Simulation summary

| compound | space group | system | functional | remark | result |
|---|---|---|---|---|---|
| BaCaNi2Si2 (barium calcium nickel silicide) | P4mm | - | OFR2 | - | volume 22 Å3/atom |
| ZrTiSb2 (zirconium titanium antimonide) | R-3m | - | PBEsol | - | elastic Debye temperature θD 288.6 K |
| Hf2Cl4IBr3 | P1 | - | PET-OMat-S+D3(BJ) (machine-learned potential) | - | ω_max(Γ) of the simulation cell 290.8 cm-1; HfCl2Br2–HfCl2I2 mixing energy (P2/c endmembers as reference) 1.611 meV/atom |
| Ba2CaSr3F6 (barium calcium strontium fluoride) | C2/m | - | PBEsol | - | longitudinal sound velocity vl (polycrystalline) 4.032 km s⁻¹; polycrystalline transverse sound velocity 2.088 km s⁻¹; elastic Debye temperature θD 236.9 K |
| BaCdPt2In | F222 | - | PBEsol | doubtful: it relaxed to a cell whose proportions differ from the given one's by over 8% | ΔEf -0.6 eV/atom |
| Ga3AlAs2Sb2 | P3m1 | -3% biaxial strain in the (11-20) plane | r2SCAN | without LO-TO splitting | highest phonon wavenumber at q = 0 (without LO–TO splitting) 374 cm-1 |
| Pt3CuAl2 intermetallic | P3m1 | +3.6% biaxial strain in the (0001) plane, other dimensions held | rMS-RPBEl | - | N(E) within ~0.2 eV of EF 0.514 states/eV per atom; strain energy 37.90 meV/atom; mean in-plane normal stress in the tension-positive convention 10.78 GPa |
| NaC2N2Br | C2/m | - | PBEsol | - | computed Eg (direct) 5.092 eV |
| Sr2Mg2Au2Si3Ge | C2 | - | AM05 | doubtful: it includes the strain energy of another functional's geometry | SrMgAuSi2–SrMgAuGe2 mixing energy (I-4m2 endmembers as reference) -0.488 meV/atom |
| RuAu intermetallic | P4/nmm | - | PBEsol+SOC | - | computed bandgap energy 0.0 eV |
| Ta3W2 | R-3m | - | PBEsol | - | volume 17 Å3/atom |
| RbAg2F3 | Immm | - | r²SCAN-L | doubtful: it includes the strain energy of another functional's geometry | ΔEf -1.7 eV/atom |
| GaAl4N5 | R3m | at 2 GPa | mTASK | - | computed Eg (direct) 4.593 eV |
| BaAuZnGe2 | I4mm | - | PBEsol | - | minimum optical phonon frequency ω_min at the Γ point (imaginary modes negative) 56.34 cm-1; basal-plane ρe-ph at 300 K 23.76 micro-ohm cm; ρc (phonon-limited, 300 K) 23.21 micro-ohm cm; electron-phonon coupling strength λ 0.375; electronic mean free path at T = 300 K 9.976 nm |
| MgCd3STe3 | Pm | - | HSEsol | - | computed Eg (direct) 1.216 eV |
| InHOS | P2_1/m | - | r2SCAN | - | volume 16 Å3/atom |